Computed values

* WTe2, atomically thin sheet, +1.6% in-plane uniaxial strain perpendicular to the shortest lattice vector, other dimensions fixed: HSE06@PBE valence band maximum below the vacuum level 4.79 eV
* GeBi2Se2Te2, sheet: PBE (remark: doubtful) valence band maximum below the vacuum level 5.87 eV
* SnPbSSe, atomically thin sheet: r2SCAN (remark: doubtful) valence band maximum below the vacuum level 3.57 eV
* WPCl, atomically thin sheet, in-plane strain: +1%, biaxial: rSCAN (remark: doubtful) valence band maximum below the vacuum level 6.51 eV